{"compound": "pristine Pt(111)", "system": "O atom (in MoO2; bonded to Mo; one of 2 alike) of the adsorbed product of the step MoO2Cl* → MoO2* + Cl* (earlier: MoO2Cl2 dissociates at its bond to Cl), coverage 0.94 × 10¹⁴ cm⁻²", "method": "r2SCAN ΔSCF on r2SCAN+rVV10 geometries", "remark": "its lab check passed, but had no case like this; the program warned about the relaxation's electronic state; the product may have lower forms", "oxygen 1s electron binding energy below the Fermi level after calibration against a single experimental peak [eV]": 529.05}
{"compound": "surface-fluorinated monoclinic HfO2(-111) (F areal density 18.3 nm⁻²)", "system": "one impact of a neutral 25 eV Ar atom, incident along the normal, aimed at a point 0.1 Å from the highest atom, which is F, on a line that passes 0.08 Å from F 1.8 Å above the top and 0.69 Å from Hf at the top, slab at 0 K", "method": "RPBE molecular dynamics", "remark": "not checked against measurements; the slab relaxed to another structure in this functional; one trajectory, not a mean", "max. Ar depth relative to the highest host atom (positive below, negative above) [Å]": -2.01, "greatest recoil energy of any of the slab's atoms [eV]": 13.12}